{"formula": "Zn4Si8O17(BO3)2", "sg": "P1", "case": "(100) surface", "xc": "r²SCAN", "surface energy [J/m²]": 0.96}
{"formula": "RuNiLaP2", "sg": "I-4m2, no. 119", "case": "(001) surface", "xc": "r²SCAN", "surface energy [J/m²]": 1.12}
{"formula": "BeMgO2", "sg": "I-42d, no. 122", "case": "(110) surface", "xc": "r2SCAN+rVV10", "surface energy [J/m²]": 1.54}
{"formula": "Ag2GaNbO10As2", "sg": "Pna21, no. 33", "case": "(001) surface", "xc": "r2SCAN+rVV10", "surface energy [J/m²]": 0.90}
{"formula": "Zn4SbPI2", "sg": "I-42m", "case": "(105) surface", "xc": "r2SCAN+rVV10", "surface energy [J/m²]": 0.46}
{"formula": "Nb3TiTe3I5", "sg": "R3m, no. 160", "case": "(11-23) surface", "xc": "r2SCAN+rVV10", "remark": "may be polar", "surface energy [J/m²]": 0.45}
{"formula": "BiMgLi", "sg": "Cmmm, no. 65", "case": "(021) surface", "xc": "r²SCAN", "remark": "perhaps lowered by a distortion", "surface energy [J/m²]": 0.17}
{"formula": "GaCoMg2Ge2", "sg": "P-4m2, no. 115", "case": "(111) surface, no spin", "xc": "r²SCAN", "surface energy [J/m²]": 0.74}
{"formula": "SnBa2SbO6", "sg": "Fm-3m, no. 225", "case": "(210) surface", "xc": "r²SCAN", "surface energy [J/m²]": 0.64}
{"formula": "Cs2WO6Se", "sg": "Pnma, no. 62", "case": "(112) surface", "xc": "r²SCAN", "remark": "perhaps lowered by a distortion", "surface energy [J/m²]": 0.28}
{"formula": "YSb", "sg": "P-6m2, no. 187", "case": "(10-11) surface", "xc": "r²SCAN", "surface energy [J/m²]": 0.83}
{"formula": "AlTaO4", "sg": "P2/c", "case": "(11-1) surface", "xc": "r²SCAN", "surface energy [J/m²]": 1.17}
{"formula": "BaZnSbP", "sg": "P4/nmm", "case": "(112) surface", "xc": "r2SCAN+rVV10", "surface energy [J/m²]": 0.73}
{"formula": "orthorhombic Ti4Bi4CaO15", "case": "(011) surface", "xc": "r²SCAN", "surface energy [J/m²]": 0.89}
{"formula": "BeZr4B7", "sg": "P-6m2, no. 187", "case": "(10-14) surface", "xc": "r²SCAN", "surface energy [J/m²]": 2.82}
{"formula": "Ta2IrAl3", "sg": "P63/mmc", "case": "(10-10) surface", "xc": "PBEsol", "surface energy [J/m²]": 2.08}